Simulation summary

DFT (PBEsol) predicts that V(O)× (5-fold site) in Ti₂SrBaO₆ (R3m, #160) (supercell size: 30 atoms, reference: pure elements) has an E_form of 5.23 eV.

PBE+D3 predicts that V(Ga)× (site 2 of 2) in InGa₂N₃ (P3m1, #156) (24-atom supercell) (remark: doubtful: the moment doesn't fit the electron count, so bands are partly filled on this k-mesh) has a total spin moment ms of the cell of 2.88 μB and a largest local spin magnetic moment μ_spin of 0.261 μB.

DFT (r2SCAN) predicts that B(C) (site 4 of 4) in Si₂C₃ (I4̄m2, #119) (doped with 16.7% boron) (remark: doubtful) has a total spin moment ms of the cell of 0.125 μB and a largest local spin magnetic moment μ_spin of 0.051 μB.

DFT (r2SCAN) predicts that Ca₂Rb₂Cs₃As₃ (Imm2, #44) has a transverse sound velocity vt of the polycrystalline aggregate of 1.752 km s⁻¹ and a Debye temperature ΘD from the average sound velocity of 172.1 K.